| Crystal | System | Method | Remark | Solution energy (taking up bixbyite Gd2O3 and giving off monoclinic HfO2) [eV per Gd] | Change on doping in the vacuum-level step (face near the dopants minus far face) [eV] |
|---|---|---|---|---|---|
| a free-standing (010) film of 6 cation layers cut from polar orthorhombic (Pca21) Hf0.5Zr0.5O2 | polar axis c, Hf and Zr in alternate planes, 2×1 cell, bare, doped with 2 Gd for Hf and 1 O vacancy per 53 Å² cell, dopants in the second cation layer | r²SCAN on r²SCAN+rVV10 geometries | not checked against measurements; includes a move of the O vacancy to the surface | -0.079 | -0.81 |